Computed values

1. gaseous Co(dmap)3, dmap: 1-dimethylamino-2-propoxo: PBE0-D3(BJ) (remark: a ground state's spin is unsure) shortest Co-O bond in the coordination sphere of the central atom 1.828 Å, longest center-to-ligand Co-O distance 1.917 Å, shortest Co-N bond in the coordination sphere of the central atom 1.984 Å, longest center-to-ligand Co-N distance 4.474 Å, IAO net atomic charge on the central cobalt atom 1.37 e, net Bader charge on the Co center 1.47 e
2. gaseous Co(mmp)2, mmp: 1-methoxy-2-methyl-2-propoxo: PBE0-D3(BJ) (remark: a ground state's spin is unsure) shortest Co-O bond in the coordination sphere of the central atom 1.847 Å, longest center-to-ligand Co-O distance 2.119 Å, IAO net atomic charge on the central cobalt atom 1.26 e, net Bader charge on the Co center 1.31 e